First-principles data

## ordered Zr$_{0.5}$Ti$_{0.5}$O$_2$ in I$\bar{4}$m2
PBE results
frequency of the lowest Γ-point optical mode (negative values denote imaginary frequencies): -175.2 cm⁻¹
ε$_∞$ (isotropic average): 5.559